## boron nitride in F-43m, (001) biaxial strain, ε = -1.5%
PET-OMat-S+D3(BJ) (machine-learned potential) results
E$_{strained}$ − E$_{unstrained}$: 7.395 meV per atom
half-trace of the in-plane stress tensor (compression negative): -13.68 GPa

## B$_{2}$NP in P3m1, +2.4% uniaxial strain parallel to [1-100]
PET-OMAD-S (machine-learned potential) results
E$_{strained}$ − E$_{unstrained}$: 5.050 meV per atom
uniaxial normal stress (compression negative): 7.134 GPa

## strontium nitride hydride in R-3m, +1.2% uniaxial strain parallel to [11-20]
PBE+D4 results
E$_{strained}$ − E$_{unstrained}$: 0.777 meV per atom
uniaxial normal stress (compression negative): 1.135 GPa

## C11b Ti$_{2}$Pd, (001) biaxial strain, ε = -0.75%
MACE-MPA-0 (machine-learned potential) results
E$_{strained}$ − E$_{unstrained}$: 0.821 meV per atom
half-trace of the in-plane stress tensor (compression negative): -1.082 GPa

## stishovite (silica), -2.4% uniaxial strain parallel to [110]
non-SCC DFTB (tight binding) results
E$_{strained}$ − E$_{unstrained}$: 9.247 meV per atom
uniaxial normal stress (compression negative): -17.01 GPa

## diplatinum silicide in I4/mmm, (001) biaxial strain, ε = +1.5%
PET-MAD-S 1.6 (machine-learned potential) results
remark: doubtful
E$_{strained}$ − E$_{unstrained}$: 3.902 meV per atom
half-trace of the in-plane stress tensor (compression negative): 3.031 GPa

## graphite (carbon) in P6$_{3}$/mmc, (0001) biaxial strain, ε$_{∥}$ = +2.4%, ε$_{⊥}$ = 0
GFN1-xTB (tight binding) results
E$_{strained}$ − E$_{unstrained}$: 43.02 meV per atom
half-trace of the in-plane stress tensor (compression negative): 31.64 GPa

## YSeH in P-6m2, +1.6% uniaxial strain along [11-20]
r²SCAN results
E$_{strained}$ − E$_{unstrained}$: 2.019 meV per atom
uniaxial normal stress (compression negative): 2.465 GPa

## cubic BaF2 in Fm-3m, +3% uniaxial strain along [110]
DFT-LDA results
E$_{strained}$ − E$_{unstrained}$: 3.541 meV per atom
uniaxial normal stress (compression negative): 2.233 GPa

## B2 MgAg, (110) biaxial strain, ε = +1.6%
r²SCAN results
remark: doubtful
E$_{strained}$ − E$_{unstrained}$: 3.809 meV per atom

## hcp Ag in P63/mmc, +3% uniaxial strain along [1-100], other dimensions held
GGA-PBEsol results
remark: doubtful
E$_{strained}$ − E$_{unstrained}$: 7.318 meV per atom

## ordered Ge$_{0.25}$Si$_{0.75}$ in P3m1, (0001) biaxial strain, ε = -2%
GGA-PBE results
E$_{strained}$ − E$_{unstrained}$: 11.39 meV per atom
half-trace of the in-plane stress tensor (compression negative): -4.405 GPa

## zinc-blende cadmium telluride, (001) biaxial strain, ε = +0.5%
Stillinger-Weber (force field) results
E$_{strained}$ − E$_{unstrained}$: 0.248 meV per atom
half-trace of the in-plane stress tensor (compression negative): 0.230 GPa

## rock-salt strontium selenide, (001) biaxial strain, ε$_{∥}$ = +3%, ε$_{⊥}$ = 0
GGA-PBEsol results
E$_{strained}$ − E$_{unstrained}$: 17.70 meV per atom
half-trace of the in-plane stress tensor (compression negative): 2.980 GPa

## bismuth oxyselenide in I4/mmm, (001) biaxial strain, ε = +0.75%
PET-OMAD-S (machine-learned potential) results
E$_{strained}$ − E$_{unstrained}$: 1.652 meV per atom
half-trace of the in-plane stress tensor (compression negative): 2.014 GPa

## zincite (zinc oxide), (0001) biaxial strain, ε = +0.75%
Tersoff (force field) results
E$_{strained}$ − E$_{unstrained}$: 0.911 meV per atom
half-trace of the in-plane stress tensor (compression negative): 1.651 GPa

## ordered Mg$_{0.5}$Zn$_{0.5}$O in P-4m2, (100) biaxial strain, ε = -1%
CHGNet 0.3.0 (machine-learned potential) results
E$_{strained}$ − E$_{unstrained}$: 1.282 meV per atom
half-trace of the in-plane stress tensor (compression negative): -1.702 GPa

## HfSiC$_{2}$ in R3m, (0001) biaxial strain, ε = +0.5%
MACE-MPA-0 (machine-learned potential) results
E$_{strained}$ − E$_{unstrained}$: 0.485 meV per atom
half-trace of the in-plane stress tensor (compression negative): 1.146 GPa

## layered lithium cobalt oxide in R-3m, (0001) biaxial strain, ε = +2.4%
GGA-PBEsol results
E$_{strained}$ − E$_{unstrained}$: 11.31 meV per atom
half-trace of the in-plane stress tensor (compression negative): 9.706 GPa

## B$_{2}$NAs in P-4m2, -3% uniaxial strain parallel to [110]
revPBE results
E$_{strained}$ − E$_{unstrained}$: 9.015 meV per atom
uniaxial normal stress (compression negative): -9.825 GPa

## antifluorite rubidium sulfide, (001) biaxial strain, ε = -1.6%
MS2 results
E$_{strained}$ − E$_{unstrained}$: 2.842 meV per atom
half-trace of the in-plane stress tensor (compression negative): -0.564 GPa

## 2H-MoSSe in P63mc, +1% biaxial strain in the (0001) plane
GFN1-xTB (tight binding) results
remark: doubtful: it relaxed to a cell whose proportions differ from the given one's by over 8%
E$_{strained}$ − E$_{unstrained}$: 1.979 meV per atom
half-trace of the in-plane stress tensor (compression negative): 1.643 GPa

## fluorite-type cobalt disilicide, -0.75% uniaxial strain parallel to [001]
PET-MAD-S 1.6 (machine-learned potential) results
E$_{strained}$ − E$_{unstrained}$: 0.305 meV per atom
uniaxial normal stress (compression negative): -0.933 GPa

## zinc-blende aluminum arsenide, +0.5% uniaxial strain parallel to [111]
GFN1-xTB (tight binding) results
E$_{strained}$ − E$_{unstrained}$: 0.151 meV per atom
uniaxial normal stress (compression negative): 0.467 GPa

## TiSi$_{3}$C$_{4}$ in P-4m2, (001) biaxial strain, ε = -2%
PET-OMat-S (machine-learned potential) results
E$_{strained}$ − E$_{unstrained}$: 10.21 meV per atom
half-trace of the in-plane stress tensor (compression negative): -7.526 GPa

## zinc-blende gallium arsenide, (001) biaxial strain, ε = +4.5%
PET-MAD-S 1.6+D3(BJ) (machine-learned potential) results
E$_{strained}$ − E$_{unstrained}$: 27.68 meV per atom
half-trace of the in-plane stress tensor (compression negative): 4.306 GPa

## KLiTe in P4/nmm, +1% uniaxial strain parallel to [001]
GGA-PBEsol results
E$_{strained}$ − E$_{unstrained}$: 0.131 meV per atom
uniaxial normal stress (compression negative): 0.231 GPa

## 2H-SiC in P63mc, -1.5% biaxial strain in the (10-10) plane
PET-OMat-S+D3(BJ) (machine-learned potential) results
E$_{strained}$ − E$_{unstrained}$: 8.131 meV per atom
half-trace of the in-plane stress tensor (compression negative): -8.649 GPa

## Ti in P6/mmm, +2.25% shear strain between [11-20] and [0001]
GFN1-xTB (tight binding) results
E$_{strained}$ − E$_{unstrained}$: 0.612 meV per atom
τ$_{shear}$: 0.460 GPa

## TiP-type zirconium monoarsenide in P6$_{3}$/mmc, (0001) biaxial strain, ε = +1%
PET-MAD-S 1.6 (machine-learned potential) results
E$_{strained}$ − E$_{unstrained}$: 1.646 meV per atom
half-trace of the in-plane stress tensor (compression negative): 1.299 GPa

## cuprite cuprous oxide, (001) biaxial strain, ε = -1%
PET-OMAD-S+D3(BJ) (machine-learned potential) results
E$_{strained}$ − E$_{unstrained}$: -0.121 meV per atom
half-trace of the in-plane stress tensor (compression negative): 0.152 GPa

## Si2CSn in Fmm2, +2% uniaxial strain along [001], other dimensions held
GGA-PBEsol results
E$_{strained}$ − E$_{unstrained}$: 3.844 meV per atom
uniaxial normal stress (compression negative): 3.402 GPa